DFT results

formula, space group, case, method, remark, result
Cr5ZnSe8, C2/m, "gap: HSE06, wavelength: 365, period: 100, width: 30, height: 150", "Meep, on r2SCAN", -, wire-grid extinction ratio at 365 nm 22.9 dB; wire-grid transmittance at 365 nm 68 %
BiLa3O7, Cmcm, temperature: 300, HSE06 hybrid DFT, -, lattice thermal conductivity along c at 300 K by the Boltzmann equation in HSE06 3.16 W/(m K)
Re4Zr9P, P6_3/mmc, -, "r2SCAN, for the best-conducting or the mean polarisation", above a zero of ε1 at 0.56 eV that is too damped to count, energy of the lowest plasmon for the best-conducting or the mean polarisation 19.37 eV
GeSeS (100) surface, P2_1/c, -, r2SCAN+rVV10, -, surface energy 0.13 J/m²